AlN (aluminum nitride), Y–C complex (YAl–CN)
functional: hybrid DFT (HSE06)
total magnetisation (charge state +3): 0 μ_B
total magnetisation (charge state 0): 1 μ_B
total magnetisation (charge state -1): 0 μ_B

CrRhAs (space group P-62m)
functional: DFT (r2SCAN)
minimum rhodium–arsenic bond distance d_min: 2.44 Å
minimum chromium–arsenic bond distance d_min: 2.63 Å

Na4SnO4 (sodium orthostannate) (space group P-1, No. 2), (2 -2 1) slab, terminated by NaO (out of Na4SnO4) over Na3SnO3 (out of Na4SnO4) and Na4SnO4
functional: DFT (r2SCAN)
shift of the outer O atoms toward the vacuum, relative to the slab midplane: -0.07 Å

Ti2S3 (titanium(III) sulfide) (space group C2/m, No. 12), (1 0 -1) slab, terminated by Ti2S3 over Ti2S3
functional: DFT (r2SCAN)
surface energy γ: 0.47 J/m2

(1 0 0)-oriented Ag2 Al1 B1 O4 surface (space group I-4, No. 82), terminated by O over O
functional: DFT (r2SCAN)
shift of the outer O atoms toward the vacuum, relative to the slab midplane: -0.22 Å

(1 0 5)-oriented Mg5 S1 Se4 surface (space group Immm, No. 71), terminated by Mg5 S1 Se4 over Mg5 S1 Se4, from the bulk band edges
functional: DFT (r2SCAN)
ionization potential: 5.20 eV

NdCuS2 (space group P21/c), interstitial Cu, in the growth that favours it most
functional: r2SCAN with HSE06 band edges
remark: further charges may be stable
ΔE_f(q = +1) with the Fermi energy at the VBM: -0.20 eV
ΔE_f(q = -1) with the Fermi energy at the VBM: 3.82 eV

half-Heusler LaPdBi, missing La atom (VLa), under the most favorable growth conditions for the defect
functional: r2SCAN+rVV10 with HSE06 band edges
E_form (E_F at midgap): 2.13 eV